According to r2SCAN with independent particles and G0W0's gap, RbBe₂PS (#107) (gap: G0W0, wavelength: 589, thickness: 500) has a variation of the optical absorption onset with polarisation of 0.17 eV, an α at λ = 589 nm of 0.00 per μm, an electronic contribution to the relative permittivity at the independent-particle level of 4.88 and a V-number of 23.3.